According to rev-vdW-DF2, the band of the Si-O stretch of OH bonded to Si (mixed with the motion of the slab's own bonds; one mode per cell) at the reacting site after the step Mo(CO)6 → Mo(CO)5* + CO on alpha-cristobalite SiO$_2$ (101) surface carrying 4.9 × 10¹⁴ single silanols/cm² (A$_{cell}$ = 1.6 nm²) (remark: such values missed their lab check in r2SCAN+rVV10; the product may have lower forms) has a wave number (harmonic) of 936 1/cm.
According to DFT (PBEsol), the band of the symmetric C-H stretch of CH3 bonded to C (one mode per cell) at the reacting site after the step O-H* + ZnEt2 → O-ZnEt* + C2H6 on OH-covered monoclinic HfO$_2$($\bar{1}$11) (2.3 terminal OH nm⁻², 2.3 bridging OH nm⁻²) (A$_{cell}$ = 1.3 nm²) (remark: such values missed their lab check in r2SCAN+rVV10; the product may have lower forms) has a wave number (harmonic) of 2914 1/cm.
At the rev-vdW-DF2 level, the band of the antisymmetric deformation of GeH3 bonded to Si (2 modes per cell) at the reacting site before the step GeH3* → GeH* + H2(g) (at two bonded surface atoms (Si-GeH3 and Si-H)) on Si(110) covered with hydrogen except at the reacting site (A$_{cell}$ = 1.3 nm²) shows an intensity-weighted band center in the harmonic approximation of 846 1/cm.
At the PBEsol at r2SCAN's lattice level, a C–Ti defect pair (C$_{Si}$–Ti$_{Si}$) in beta-Si$_3$N$_4$ [P6$_3$/m, #176] (charge 0, Cs symmetry, local vibrational mode: the highest of 2, in a phonon gap) (remark: its lab check passed, but had no case like this; may lie within the host's longitudinal optical band) shows a wave number within the harmonic approximation of 750 1/cm.